First-principles data

r²SCAN gives CaSnB (P-6m2) a plasma frequency of 4.33 eV, a rms Fermi velocity of 6.87 ×10⁵ m/s, a resistivity times mean free path of 18.5 ×10⁻¹⁶ Ω m², a lowest plasma frequency of 3.90 eV, a highest plasma frequency of 4.54 eV and a resistivity times mean free path along best axis of 16.8 ×10⁻¹⁶ Ω m².
r²SCAN gives LaNi9Si2 (I41/amd) a plasma frequency of 2.70 eV, a rms Fermi velocity of 2.58 ×10⁵ m/s, a resistivity times mean free path of 19.4 ×10⁻¹⁶ Ω m², a lowest plasma frequency of 2.14 eV, a highest plasma frequency of 3.58 eV and a resistivity times mean free path along best axis of 12.3 ×10⁻¹⁶ Ω m².
r²SCAN gives C₂Ga₂MoTi₃ (P3m1, No. 156) a plasma frequency of 2.41 eV, a rms Fermi velocity of 3.74 ×10⁵ m/s, a resistivity times mean free path of 34.6 ×10⁻¹⁶ Ω m², a lowest plasma frequency of 1.47 eV, a highest plasma frequency of 2.77 eV and a resistivity times mean free path along best axis of 26.8 ×10⁻¹⁶ Ω m².
r²SCAN predicts that Ba₂GeIn₄Sn₃ (P-4m2, No. 115) has a plasma frequency of 5.03 eV, a rms Fermi velocity of 9.40 ×10⁵ m/s, a resistivity times mean free path of 21.0 ×10⁻¹⁶ Ω m², a lowest plasma frequency of 1.30 eV, a highest plasma frequency of 6.09 eV and a resistivity times mean free path along best axis of 14.8 ×10⁻¹⁶ Ω m².
r²SCAN gives TiTaB4 (Immm) a plasma frequency of 6.91 eV, a rms Fermi velocity of 8.29 ×10⁵ m/s, a resistivity times mean free path of 8.87 ×10⁻¹⁶ Ω m², a lowest plasma frequency of 6.64 eV, a highest plasma frequency of 7.05 eV and a resistivity times mean free path along best axis of 8.58 ×10⁻¹⁶ Ω m².
r²SCAN predicts that Al₄Ni₃Pd (P4/mmm, No. 123) has a plasma frequency of 7.06 eV, a rms Fermi velocity of 8.00 ×10⁵ m/s, a resistivity times mean free path of 8.05 ×10⁻¹⁶ Ω m², a lowest plasma frequency of 6.83 eV, a highest plasma frequency of 7.17 eV and a resistivity times mean free path along best axis of 7.75 ×10⁻¹⁶ Ω m².
r²SCAN gives Ca4Pd5P5 (Cmcm) a plasma frequency of 3.08 eV, a rms Fermi velocity of 4.54 ×10⁵ m/s, a resistivity times mean free path of 25.5 ×10⁻¹⁶ Ω m², a lowest plasma frequency of 2.27 eV, a highest plasma frequency of 3.95 eV and a resistivity times mean free path along best axis of 15.3 ×10⁻¹⁶ Ω m².
r²SCAN predicts that CSc₃Sn (Pm-3m, No. 221) has a plasma frequency of 2.99 eV, a rms Fermi velocity of 3.52 ×10⁵ m/s and a resistivity times mean free path of 19.8 ×10⁻¹⁶ Ω m².